Simulation summary

In–O bond cleavage in In(OH)2(H2O)-OIn(OH)2(H2O) (a cluster model of In2O3) by HF together with H3O⁺ in aqueous solution, 1 M pre-complexed etchant, +3 explicit H2O, new metal-ligand bond forms first by PBE0-D3(BJ)/SMD//B3LYP-D4 (remark: this method missed its lab check; the metal has fewer neighbors than in many solids, so may react far more easily than its film; the metal may hold too few waters; ωB97M-V's barriers on metals are below measured ones; forms with a further bridge, which can be much lower, were left out) -> maximum Gibbs energy rise from the reactants or any minimum to a later transition state at 25 °C 51.3 kJ/mol, decadic logarithm of the Eyring–Polanyi rate per bond in s⁻¹ at 25 °C with the pre-formed etchant complex at 1 mol dm⁻³ 3.8
Si-Si bond cleavage in Si(SiH3)2(OH)-SiH3 (a cluster model of silicon) by F⁻ in aqueous solution, microsolvated by 6 extra waters, 1 mol/L etchant, associative route by ωB97M-V/SMD//B3LYP-D4 (remark: this method missed its lab check; rough, as its top isn't a saddle) -> maximum Gibbs energy rise from the reactants or any minimum to a later transition state at 25 °C 59.7 kJ/mol, log10 of the pseudo-first-order Eyring rate constant per bond in s⁻¹ at 25 °C and 1 mol/L etchant 2.3, log10 k_Eyring (second order, per bond, k in L mol⁻¹ s⁻¹, dilute limit, 25 °C) 2.3
aqueous cleavage of the Ta-N bond of TaO(OH)2-NHTaO(OH)2 (a cluster model of the oxidised surface of a nitride of Ta) by HO2⁻ (keeping its O-O bond), extra explicit waters: 3, etchant: 1 M, path: new group binds to the metal first by ωB97M-V/C-PCM//B3LYP-D4 (remark: this method missed its lab check; a lower path may exist; the metal has fewer neighbors than in many solids, so may react far more easily than its film; the metal may hold too few waters; ωB97M-V's barriers on metals are below measured ones; forms with a further bridge, which can be much lower, were left out) -> Gibbs free energy of activation ΔG‡ at 25 °C for the greatest climb from the reactants or any previously reached minimum (whether or not on the path) 64.5 kJ/mol, log10 of the pseudo-first-order Eyring rate constant per bond in s⁻¹ at 25 °C and 1 mol/L etchant 1.5
aqueous cleavage of the B-O bond of B(OH)2-OSi(OH)3 (a cluster model of borosilicate glass) by NH2OH (by its O), extra explicit waters: 3, etchant: 1 M, mechanism: associative, path: alternative to the lowest found by LC-ωPBE-D3(BJ)/SMD//B3LYP-D4 (remark: this method missed its lab check) -> maximum Gibbs energy rise from the reactants or any minimum to a later transition state at 25 °C 54.9 kJ/mol
hydrolytic Si–Si scission of Si(GeH3)2(OH)-SiH3, a cluster model for SiGe, in water, pure water, 3 explicit water molecules added, direct reaction, no adduct formed by ωB97M-V/C-PCM//B3LYP-D4 (remark: this method missed its lab check) -> maximum Gibbs energy rise from the reactants or any minimum to a later transition state at 25 °C 116.2 kJ/mol, log10 of the per-bond transition state theory rate in s⁻¹ at 25 °C in pure H2O -7.6
attack of OH⁻, accompanied by N(CH3)4⁺, that cleaves the Si–O bond of Si(OH)3-OSi(OH)3 (a molecular model of SiO2) in water, 3 more waters included explicitly, 1 mol dm⁻³ etchant with its components already associated, proceeds associatively by ωB97M-V/SMD//B3LYP-D4 (remark: this method missed its lab check) -> maximum Gibbs energy rise from the reactants or any minimum to a later transition state at 25 °C 58.3 kJ/mol, decadic logarithm of the Eyring–Polanyi rate per bond in s⁻¹ at 25 °C with the pre-formed etchant complex at 1 mol dm⁻³ 2.6
HCl-mediated Si–N bond cleavage in the Si(NHSiH3)2F-NHSiH3 cluster model of SiN_x in water, 3 additional explicit water molecules, 1 M preassociated etchant, alternative associative pathway, not the lowest path found by ωB97M-V/SMD//B3LYP-D4 (remark: this method missed its lab check; ωB97M-V's Si-N barriers are far below those from measured etch rates) -> maximum Gibbs energy rise from the reactants or any minimum to a later transition state at 25 °C 57.3 kJ/mol
aqueous cleavage of the Si-O bond of Si(OH)2-O in the ring Si(OH)2O(Si(OH)2O)2 (a cluster model of strained SiO2) by H3PO4, extra explicit waters: 3, etchant: 1 M, mechanism: associative, path: alternative to the lowest found by ωB97M-V/SMD//B3LYP-D4 (remark: this method missed its lab check) -> maximum Gibbs energy rise from the reactants or any minimum to a later transition state at 25 °C 77.5 kJ/mol
Si–N bond cleavage by H3PO4 at Si(NH2)2-NH in the Si(NH2)2NH(SiH2NH) ring (silicon nitride cluster model) in aqueous solution, explicit solvation by 3 further H2O, 1 mol dm⁻³ etchant, direct mechanism involving no adduct, as an alternative to the lowest route found by PBE0-D3(BJ)/SMD//B3LYP-D4 (remark: this method missed its lab check; rough, as a constrained structure stands in for a saddle; ωB97M-V's Si-N barriers are far below those from measured etch rates) -> maximum Gibbs energy rise from the reactants or any minimum to a later transition state at 25 °C 20.8 kJ/mol
HF-mediated Si–N bond cleavage in the Si(OH)F2-NHSiH3 cluster model of SiN_x in water, microsolvated by 3 extra waters, 1 mol/L etchant, associative route by PBE0-D3(BJ)/SMD//B3LYP-D4 (remark: this method missed its lab check; ωB97M-V's Si-N barriers are far below those from measured etch rates) -> maximum Gibbs energy rise from the reactants or any minimum to a later transition state at 25 °C 36.3 kJ/mol, log10 of the pseudo-first-order Eyring rate constant per bond in s⁻¹ at 25 °C and 1 mol/L etchant 6.4
cleavage of the Ga–N bond by aqueous Cl⁻ in the Ga(OH)2(H2O)-NHGa(OH)2(H2O) cluster model of GaN, extra explicit waters: 3, etchant: 1 M, path: new group binds to the metal first by PBE0-D3(BJ)/SMD//B3LYP-D4 (remark: this method missed its lab check; the metal has fewer neighbors than in many solids, so may react far more easily than its film; the metal may hold too few waters; ωB97M-V's barriers on metals are below measured ones; forms with a further bridge, which can be much lower, were left out) -> maximum Gibbs energy rise from the reactants or any minimum to a later transition state at 25 °C 56.9 kJ/mol, log10 of the pseudo-first-order Eyring rate constant per bond in s⁻¹ at 25 °C and 1 mol/L etchant 2.8
breaking of the In-N bond in a cluster model of InN, In(OH)F(H2O)-NHIn(OH)2(H2O), on reaction with HCl in the aqueous phase, 1 M pre-complexed etchant, +3 explicit H2O, new metal-ligand bond forms first by r2SCAN-D4/SMD//B3LYP-D4 (remark: this method missed its lab check; the metal has fewer neighbors than in many solids, so may react far more easily than its film; the metal may hold too few waters; ωB97M-V's barriers on metals are below measured ones; forms with a further bridge, which can be much lower, were left out) -> maximum Gibbs energy rise from the reactants or any minimum to a later transition state at 25 °C 68.6 kJ/mol, decadic logarithm of the Eyring–Polanyi rate per bond in s⁻¹ at 25 °C with the pre-formed etchant complex at 1 mol dm⁻³ 0.8
aqueous cleavage of the Si-N bond of Si(NH2)2(OH)-NHSiH3 (a cluster model of silicon nitride) by H2O2 (keeping its O-O bond), microsolvated by 3 extra waters, 1 mol/L etchant, associative route by ωB97M-V/C-PCM//B3LYP-D4 (remark: this method missed its lab check; ωB97M-V's Si-N barriers are far below those from measured etch rates) -> maximum Gibbs energy rise from the reactants or any minimum to a later transition state at 25 °C 62.9 kJ/mol, log10 of the pseudo-first-order Eyring rate constant per bond in s⁻¹ at 25 °C and 1 mol/L etchant 1.8
the aqueous cleavage of the In-O bond of In(OH)2(H2O)-OIn(OH)2(H2O) (a cluster model of In2O3) by NH3, 3 further explicit waters, etchant at 1 mol/L, a path on which the metal first binds the new group by ωB97M-V/SMD//B3LYP-D4 (remark: this method missed its lab check; the metal has fewer neighbors than in many solids, so may react far more easily than its film; the metal may hold too few waters; ωB97M-V's barriers on metals are below measured ones; forms with a further bridge, which can be much lower, were left out) -> maximum Gibbs energy rise from the reactants or any minimum to a later transition state at 25 °C 43.6 kJ/mol, log10 of the pseudo-first-order Eyring rate constant per bond in s⁻¹ at 25 °C and 1 mol/L etchant 5.2
HF-aided breaking of the Si-F bond of Si(OH)F2-F by H2O under aqueous conditions, extra explicit waters: 3, etchant: 1 M, mechanism: associative, path: alternative to the lowest found by LC-ωPBE-D3(BJ)/SMD//B3LYP-D4 (remark: this method missed its lab check) -> maximum Gibbs energy rise from the reactants or any minimum to a later transition state at 25 °C 64.0 kJ/mol
H3PO4-mediated Si–O bond scission in aqueous Si(OH)3-OTi(OH)3 (a molecular model of titanium silicate), extra explicit waters: 3, etchant: 1 M, mechanism: associative, path: alternative to the lowest found by ωB97M-V/SMD//B3LYP-D4 (remark: this method missed its lab check; the metal has fewer neighbors than in many solids, so may react far more easily than its film; the metal may hold too few waters; forms with a further bridge, which can be much lower, were left out) -> maximum Gibbs energy rise from the reactants or any minimum to a later transition state at 25 °C 77.8 kJ/mol